Computed values

6-atom aluminum nucleus on the clean InP(110) surface, putative global minimum, unreacted with the surface; HSE06+D3(BJ)//r²SCAN+rVV10 (remark: the same calculation in r2SCAN+rVV10 missed its lab check; may include a change of the surface itself; the intact adatom is only metastable; rests on an intact structure that is metastable against reacting with the surface; the flat form isn't level); island binding energy per atom with respect to well-separated adatoms (> 0 if bound) 0.63 eV
cluster of 4 silver atoms on an octahedrally coordinated (1T) SnS2 monolayer, putative global minimum, unreacted with the surface; rev-vdW-DF2 (remark: the same calculation in r2SCAN+rVV10 missed its lab check); island binding energy per atom with respect to well-separated adatoms (> 0 if bound) 0.19 eV; single-atom removal energy, referenced to an isolated adatom on the surface 0.40 eV; energy per atom relative to the bulk metal 0.87 eV; E_bind per atom, free-atom reference (positive = stable) 1.89 eV; energy required to break up into separate 2- and 2-atom clusters on the surface 1.46 eV